First-principles data

When an Al atom (bonded to 4 O at 1.78 to 1.86 Å; 1.7 Å from the defect's centre; 3.0 Å into the amorphous Al2O3 from the interface) at an O vacancy (charge +2; 1.9 Å into the amorphous Al2O3 from the interface) in a stack of a-Al2O3/β-Ga2O3(-201) is calculated with r2SCAN ΔSCF on HSE06 geometries (remark: atoms' shifts narrowly missed their lab check; one small model of the interface; the glass has partly ordered; the frozen core made Al's shifts 12% off in test molecules), the core-level Al 2p binding-energy shift (relative to the same atom without the defect) is 1.04 eV.
We ran ωB97M-V/SMD//B3LYP-D4 on the aqueous SiF3-CH2CH2SiH3 + F⁻ reaction (Si-C cleavage, SiC or SiCO cluster model) (plus 3 explicit H2O, etchant conc. 1 M, proceeding associatively) (remark: this method missed its lab check) and found that its gas-phase electronic part of the Gibbs energy barrier at 25 °C is 137.8 kJ/mol, its continuum solvation part of the Gibbs energy barrier at 25 °C is -10.3 kJ/mol, its zero-point part of the Gibbs energy barrier at 25 °C is -9.6 kJ/mol, its thermal enthalpy part of the Gibbs energy barrier at 25 °C is -4.6 kJ/mol and its entropic (-TΔS) part of the Gibbs energy barrier at 25 °C is 10.3 kJ/mol.
We ran HSE06 on r2SCAN geometries on the metal atom (of those within 4 Å) whose 1s level changes most at an O vacancy (charge +2) in amorphous In-Ga-Zn-O (In:Ga:Zn = 2:1:1) (remark: such values missed their lab check, which had only other elements; a learned potential made the glass; some sites include a lasting rearrangement of the glass) and found that its size of the quadrupole coupling C_Q of ¹¹⁵In (mean over 17 sites where that is In) is 300 MHz, its size of the quadrupole coupling C_Q of ¹¹⁵In (lowest of 17 sites where that is In) is 172 MHz, its size of the quadrupole coupling C_Q of ¹¹⁵In (highest of 17 sites where that is In) is 492 MHz, its scatter (1σ) of the size of the quadrupole coupling C_Q of ¹¹⁵In (over 17 sites where that is In) is 103 MHz and its size of the quadrupole coupling C_Q of ¹¹⁵In (mean over the 9 sites where it's bonded to 5 O) is 280 MHz.
We ran CCSD(T)//ωB97X-D3(BJ) on the vapor-phase oxidative addition (OA) step Pt(CH3)2 + HBr → PtH(CH3)2Br (remark: the same calculation in ωB97M-V missed its lab check on transition metals' reaction enthalpies; the path may end in a higher isomer of the product) and found that its reaction enthalpy at 298 K is -121.7 kJ/mol.
When the ligand transfer F* + HI → I* + HF, which hands I to a top Al atom (originally bonded to 5 F) on (11-20) facet of α-AlF3 (lateral cell area of 1.39 nm²) is calculated with transition-state theory on HSE06-D3(BJ)//r2SCAN+rVV10 (remark: r2SCAN+rVV10 missed its lab check on barriers; the products lie above the transition state), the log10 of the rate of crossing the barrier in s⁻¹ (from the gas at 1 Torr, per free site, 150 °C) is 3.9, the log10 of the rate of crossing the barrier in s⁻¹ (from the gas at 1 Torr, per free site, 250 °C) is 3.6, the log10 of the rate of crossing the barrier in s⁻¹ (from the gas at 1 Torr, per free site, 350 °C) is 3.4, the log10 of the rate constant of crossing the barrier in s⁻¹ (from the adsorbed state, 150 °C) is 7.3, the log10 of the rate constant of crossing the barrier in s⁻¹ (from the adsorbed state, 250 °C) is 8.2 and the log10 of the rate constant of crossing the barrier in s⁻¹ (from the adsorbed state, 350 °C) is 8.9.
We ran ωB97M-V/SMD//B3LYP-D4 on the second intermediate in the aqueous cleavage of the Si-Si bond of SiF3-SiH2CH3 (a cluster model of carbon-doped silicon) by F⁻ (3 further explicit waters, etchant at 1 mol/L, associative path; at this point: adduct) and found that its Si-Si Wiberg bond order (bond to the leaving group) is 0.84, its intrinsic atomic orbital charge on the central Si is 1.66 e, its intrinsic atomic orbital charge on the leaving Si is 0.46 e and its Si-O Wiberg bond order (new bond) is 0.32.
We ran ωB97X-D3(BJ) on Hf(OH)Cl3 + H2O → Hf(OH)2Cl2 + HCl (gas-phase protonolysis) and found that its Hf-Cl distance (reacting bond in the first reactant) is 2.33 Å, its Hf-Cl Mayer bond order (reacting bond in the first reactant) is 1.11, its Hirshfeld charge on the Hf in the first reactant is 0.72 e, its H-O distance (reacting bond in the second reactant) is 0.96 Å and its H-O Mayer bond order (reacting bond in the second reactant) is 1.00.
When Hf0.5Zr0.5O2:Sr (Pca2₁, 3.12% cation-site substitution, 1.56% of O sites vacant for charge balance) ((001) epitaxial film, biaxial strain of -1%, alloy modelled by one Zr16Hf15SrO63 SQS, spatially uniform switching by oxygen transit through the metal planes, via Pbcm) is calculated with PBEsol (remark: the same calculation in r2SCAN+rVV10 missed its lab check; real films switch at far lower fields), the intrinsic coercive field from the path's steepest slope (forward) is 18.3 MV/cm and the intrinsic coercive field from the path's steepest slope (backward) is 19.0 MV/cm.
We ran rev-vdW-DF2 on the gas–solid reaction Rh(CH2CHCH2)(CO)2(g) + 21/4 O2(g) → Rh(s) + 5 CO2(g) + 5/2 H2O(g), written per Rh(CH2CHCH2)(CO)2 molecule (remark: this method missed its lab check, putting depositions too far uphill) and found that its electronic reaction energy is -23.22 eV, its reaction free energy with each gas at 1 bar (200 °C) is -23.45 eV, its reaction free energy with each gas at 1 bar (300 °C) is -23.54 eV and its reaction free energy with each gas at 1 bar (400 °C) is -23.62 eV.
We ran rev-vdW-DF2 on SiH3CH3 on Si-terminated PtSi(011) (cell axes b < a < c) pre-covered with 15.8 Si/nm² (simulation cell of 1.58 nm² in the surface plane) (remark: this method missed its lab check on clean surfaces; the search may have missed a lower arrangement of the layer) and found that its adsorption energy (negative if bound) is -0.34 eV and its change in adsorption energy from the clean surface (positive if weaker) is -0.04 eV.
When a P monovacancy (V(P)) in zinc-blende GaP in #216 (charge +3, atom: Ga with 3 P at 2.29 Å, 2.9 Å from the defect) is calculated with r2SCAN ΔSCF (remark: such values missed their lab check, which had only other elements; one k-point can split like atoms by about 0.3 eV), the initial-state part of the Ga 2p shift (relative to the perfect crystal) is 1.46 eV.
When the reaction SiHCl3* → SiHCl2* + Cl* on Si-terminated tetragonal WSi2(112) precovered with 12.9 O per nm² (1.24 nm² cell) is calculated with optB88-vdW//rev-vdW-DF2 (remark: the same calculation in rev-vdW-DF2 missed its lab check on clean surfaces' barriers; the surface itself rearranges; may include a further rebuilding of the surface; the barrier may be too low, as DFT didn't follow the whole path), the activation barrier from the adsorbed reactant is 1.32 eV, the reverse activation barrier from the separately adsorbed products is 1.92 eV and the energy of the transition state relative to the gas-phase reactant is 0.66 eV.
We ran PBE0-D3(BJ)//ωB97X-D3(BJ) on the reactant complex of the gas-phase protolysis Al(CH3CH(CH3)O)(CH3)2 + PH3 → Al(CH3)2(PH2) + CH3CH(CH3)OH (spin multiplicity 1) (remark: not checked against measurements) and found that its enthalpy at 298 K relative to the separated reactants is -42.4 kJ/mol.
When the band of the Si-O stretch of OH bonded to Mg and Si (one mode per cell) at the reacting site after the step Mg-O-H* + Hf(NMe2)4 → Mg-O-Hf(NMe2)3* + HNMe2 (earlier: MgCp2 binds at O-H and loses Cp as CpH, then H2O replaces the grafted group's Cp with OH, releasing CpH) on α-cristobalite SiO2(101) with 4.9 single silanols per nm² (1.6 nm² cell) is calculated with PBEsol (remark: not checked against measurements; the product may have lower forms), the infrared intensity (per cell, field normal to the surface) is 60 km/mol.
When the non-polar Pbcn phase of HfO2 with 6.25% of the cations replaced by Mg and 12.5% by Nb (fully relaxed, single Hf26Nb4Mg2O64 SQS) is calculated with LDA (remark: not checked against measurements), the energy relative to the polar Pca21 phase is 100.1 meV per formula unit.
When N replacing O neighboring N replacing O (N(O)–N(O)) in cubic Sc2O3 (C2-symmetric defect with net charge +2) is calculated with HSE06 at r2SCAN's lattice, the bond length N-N (at the defect) is 1.260 Å.